DFT results

ZnCdSe2 in No. 115 by Stillinger-Weber (force field) → maximum zone-centre vibrational frequency of the computational cell 314.7 cm⁻¹, E_mix (ref. CdSe and ZnSe, both F-43m) 14.24 meV/atom
CsRbAgBiBr6 in No. 99 by PET-OMAD-S (machine-learned potential) → maximum zone-centre vibrational frequency of the computational cell 151.1 cm⁻¹
CsH2AsO4 in No. 11 by r2SCAN meta-GGA → maximum zone-centre vibrational frequency of the computational cell 3035 cm⁻¹
HfZr2NbTi4Si8 in No. 25 by PET-OMat-S (machine-learned potential) → maximum zone-centre vibrational frequency of the computational cell 381.5 cm⁻¹
Ta4Cu3PtAl8 in No. 71 by PET-OMat-S (machine-learned potential) → maximum zone-centre vibrational frequency of the computational cell 329.9 cm⁻¹
HfTiO4 in No. 141 by DFT (PBEsol) → maximum zone-centre vibrational frequency of the computational cell 915.6 cm⁻¹
TaS2, two-dimensional structure by MACE-MPA-0 (machine-learned potential) → maximum zone-centre vibrational frequency of the computational cell 367.6 cm⁻¹
YScAl2N4 in No. 25 by PET-OMat-S+D3(BJ) (machine-learned potential) → maximum zone-centre vibrational frequency of the computational cell 715.3 cm⁻¹
Rb2KAuO in No. 123 by DFT (PBE) → maximum zone-centre vibrational frequency of the computational cell 216.2 cm⁻¹
La4CuPtO8 in Cmmm by MACE-MPA-0 (machine-learned potential) → maximum zone-centre vibrational frequency of the computational cell 511.6 cm⁻¹, E_mix (ref. La2CuO4 and La2PtO4, both I4/mmm) -26.77 meV/atom
Ge2SeS, two-dimensional structure by DFT-LDA → maximum zone-centre vibrational frequency of the computational cell 314.9 cm⁻¹, mixing enthalpy ΔH_mix with respect to GeSe and GeS in the same 2D structure 7.146 meV/atom
Ag10P2S8I3Cl in No. 8 by PET-MAD-S 1.6 (machine-learned potential) → maximum zone-centre vibrational frequency of the computational cell 498.4 cm⁻¹, E_mix (ref. Ag5PS4I2 and Ag5PS4Cl2, both Amm2) -5.621 meV/atom